DFT results

With HSE06 on r²SCAN geometries, we obtain for the O atom (of those within 4 Å) whose 1s level changes most at an O vacancy holding two H (charge 0) in a-In-Ga-O (cation ratio In:Ga = 3:1) (remark: such values missed their lab check; a learned potential made the glass) an absolute value of C_Q(¹⁷O), averaged over 8 sites of 3.66 MHz, a smallest absolute ¹⁷O quadrupole coupling constant C_Q among 8 sites of 1.87 MHz, a ¹⁷O C_Q magnitude (max of 8 sites) of 5.92 MHz and a 1σ scatter of absolute ¹⁷O C_Q values over 8 sites of 1.80 MHz.
Calculations on a hydroxyl's O at interstitial H (charge +1) in amorphous InGaZnO_x (In/Ga/Zn molar ratio 1/3/6) with LAK on r²SCAN geometries (remark: such values missed their lab check; a learned potential made the glass; some sites aren't minima in HSE06; some sites include a lasting rearrangement of the glass) yield an absolute value of C_Q(¹⁷O), averaged over 31 sites of 5.53 MHz, a smallest absolute ¹⁷O quadrupole coupling constant C_Q among 31 sites of 3.03 MHz, a ¹⁷O C_Q magnitude (max of 31 sites) of 7.47 MHz, a 1σ scatter of absolute ¹⁷O C_Q values over 31 sites of 1.18 MHz, a mean absolute ¹⁷O NQCC (C_Q) for the 7 sites with a first coordination shell of 1 Ga and 1 Zn of 6.19 MHz and a mean absolute ¹⁷O NQCC (C_Q) for the 3 sites with a first coordination shell of 1 Ga and 2 Zn of 5.71 MHz.
Calculations on the O atom (of those within 4 Å) whose 1s level changes most at an O vacancy holding one H (charge -1; with two electrons trapped on metals) in a-In-Ga-O (cation ratio In:Ga = 1:2) with r²SCAN (remark: such values missed their lab check; a learned potential made the glass; some sites may ionize in a larger cell; some sites aren't minima in HSE06; some sites include a lasting rearrangement of the glass; most sites are probably less stable than at charge +1) yield a mean absolute ¹⁷O NQCC (C_Q) for the 3 sites with a first coordination shell of 2 In and 2 Ga of 3.03 MHz and a mean absolute ¹⁷O NQCC (C_Q) for the 8 sites with a first coordination shell of 1 In and 2 Ga of 4.89 MHz.
Calculations on the O atom (of those within 4 Å) whose 1s level changes most at an O vacancy (charge +2) in amorphous InGaZnO_x (In/Ga/Zn molar ratio 1/2/1) with r²SCAN (remark: such values missed their lab check; a learned potential made the glass; some sites aren't minima in HSE06; some sites include a lasting rearrangement of the glass) yield a mean absolute value of C_Q(O-17) over the 3 sites bonded to 3 Ga of 5.76 MHz, a mean absolute ¹⁷O NQCC (C_Q) for the 3 sites with a first coordination shell of 2 In and 1 Ga of 5.07 MHz, a mean absolute ¹⁷O NQCC (C_Q) for the 3 sites with a first coordination shell of 1 In and 2 Ga of 5.12 MHz and a mean absolute value of C_Q(O-17) over the 4 sites bonded to 1 In, 2 Ga plus 1 Zn of 3.43 MHz.
With r²SCAN, we obtain for a hydroxyl's O at interstitial H (charge +1) in amorphous InGaZnO4 (cooled at 3 K/ps) (remark: such values missed their lab check; a learned potential made the glass; some sites include a lasting rearrangement of the glass) a mean absolute ¹⁷O NQCC (C_Q) for the 4 sites with a first coordination shell of 1 In and 1 Ga of 5.38 MHz.